crystal	space group	measured	functional	remark	formation energy from the elements [eV per atom]
BaPbSn2O6	Amm2	-	MACE-MPA-0 (machine-learned potential)	-	-1.9
Sr2ZrRuO6	I4/m	-	SevenNet-l3i5 (machine-learned potential)	-	-2.5
ordered Sr0.5Ca0.5Cd2P2	C2/m	-	PET-OMAD-S (machine-learned potential)	-	-0.6
CuAlO2	P4mm	-	DFT (PBEsol)	-	-1.3
Fe5Ni3	C222	-	DFT (PBEsol)	-	0.0
Hf2Mo2CN3	P-6m2	-	PET-OMat-S (machine-learned potential)	-	-0.8
In3AlSe4	I-42m	-	DFT-LDA	-	-0.5
InBN2	C2/m	-	rev-vdW-DF2	-	-0.1
ordered W0.125Mo0.875N	P3m1	-	MACE-MPA-0 (machine-learned potential)	-	-0.4
CsCNS	Pnma	formation enthalpy -50 kcal/mol (298 K, thiocyanate)	DFT (PBEsol)	-	-0.5
ordered Hf0.5Ti0.5Se2	I-4m2	-	MACE-MPA-0 (machine-learned potential)	-	-1.0
ordered LiNb0.5Ta0.5O3	R3	-	r2SCAN meta-GGA	doubtful: it includes the strain energy of another functional's geometry	-2.8